Calculated properties

| crystal | symmetry | theory | result |
|---|---|---|---|
| Pd3AuSn2 | Pmc2_1, #26 | DFT (r2SCAN) | heat of formation -0.37 eV per atom |
| SrNi3Ge2 | C2/m, #12 | DFT (r2SCAN) | ε2^inter(0.5 eV) 87; ε2^inter(0.75 eV) 42; ε2^inter(1 eV) 30; ε2^inter(1.25 eV) 25; ε2^inter(1.5 eV) 17; ε2^inter(2 eV) 11 |
| In3Ga12Al | P4/mmm | DFT (r2SCAN) | Ga 4p orbital occupancy per atom 1.8; gallium 4p band centre (filled states only, Fermi level at zero) -4.05 eV; Al 3p orbital occupancy per atom 1.8; aluminum 3p band centre (filled states only, Fermi level at zero) -4.95 eV |
| reznitskyite (CaMgVO4F) | - | DFT (r2SCAN) | band gap pressure coefficient 4.0 meV/GPa; calculated change in band gap per unit volumetric strain -0.34 eV; calculated hydrostatic deformation potential of the lowest direct gap (dE/d ln V) -0.84 eV; inverse volume compressibility 85.5 GPa |
| MnAl2 | Fd-3m, #227 | DFT (r2SCAN) | Mn 3d orbital occupancy per atom 5.9; manganese 3d band centre (filled states only, Fermi level at zero) -2.54 eV; Al 3p orbital occupancy per atom 2.2; aluminum 3p band centre (filled states only, Fermi level at zero) -4.05 eV |
| Sr4CaSi3 | I4/mcm, #140 | DFT (r2SCAN) | volume-normalized absorption cross section of a small nanosphere in water (400–700 nm) 14 μm²/μm³; volume-normalized absorption cross section of a small nanosphere in water (700–1350 nm) 3.7 μm²/μm³ |
| NbS2 (niobium disulphide) | P6_3mc, #186 | r2SCAN+rVV10 | mean atomic volume 19.7 Å³ per atom |
| C14H8O3 | C2/c, #15 | r2SCAN+SOC | valence-band spin splitting 0.00 meV; valence-band spin-splitting constant 0.00 eV Å; conduction-band spin splitting 0.00 meV; CB spin-splitting coefficient α 0.00 eV Å |
| Sr4Ge3Si | Pmm2, #25 | DFT (r2SCAN) | Sr 4d partial density of states at the Fermi level per eV per Sr atom 0.30; Ge 4s partial density of states at the Fermi level per eV per Ge atom 0.028; Ge 4p partial density of states at the Fermi level per eV per Ge atom 0.15; Si 3p partial density of states at the Fermi level per eV per Si atom 0.13 |
| ScRhPdSb | F-43m, #216 | DFT (r2SCAN) | real dielectric function ε1(633 nm) 2.0; imaginary part of the dielectric function at 633 nm 12 |
| La2InSn5 | Pbam, #55 | DFT (r2SCAN) | real dielectric function ε1(633 nm) -16; imaginary part of the dielectric function at 633 nm 21 |
| VRh4Zn3 | Pmmm | DFT (r2SCAN) | V 3d partial density of states at the Fermi level per eV per V atom 1.03; Rh 4d partial density of states at the Fermi level per eV per Rh atom 0.52; Zn 3d partial density of states at the Fermi level per eV per Zn atom 0.015 |
| Y2Rh5B4 | Fmmm, #69 | DFT (r2SCAN) | spectral extent of optical hyperbolicity 0.00 eV; avg. Im ε_inter for λ from 800 to 2500 nm 31 |
| BaNiCuSb2 | I-4m2, #119 | DFT (r2SCAN) | L* 70; a* (CIELAB colour) 4; b* 5; C* (CIELAB color) 6 |
| K3Li(SeO3)2 | P-3m1, #164 | DFT (r2SCAN) | me* in the ab plane 1.4 m_e; effective electron mass in the c direction 1.3 m_e |
| Y3GaTe6 | Cmc2_1, #36 | r2SCAN+rVV10 | heat of formation -1.31 eV per atom |